crystal	case	method	remark	0 K thermochemical threshold energy [eV]
gas-phase ion-pair formation e⁻ + HfCl4(NCMe) → HfCl4⁻ + MeCN⁺ + e⁻	NCMe: acetonitrile	CCSD(T)//ωB97X-D3(BJ)	not checked against measurements	11.74